DFT results

Task: estimate the TASK on r²SCAN geometries result for Zn₂SnO₄ (P₄₁₂₂) with 6.25% of the Zn sites occupied by In (1.5×10²¹ cm⁻³) (periodic array of neutral dopants, site beside 6 O, at the undoped r2SCAN lattice, site symmetry 2, no spin-orbit coupling) (remark: the same calculation in HSE06 missed its lab check; another form is close in energy, and other methods may prefer it).
Answer: calculated energy gap change of the dopant-free host with an equal number of excess electrons in a homogeneous neutralizing background -0.055 eV, increase in the absorption threshold energy on adding the same number of electrons to the undoped host in jellium 1.244 eV, optical effective mass of the undoped host with the same number of electrons added in a jellium background 0.481 m0 and unscreened ħω_p (undoped host, same electron count, jellium background) 2.10 eV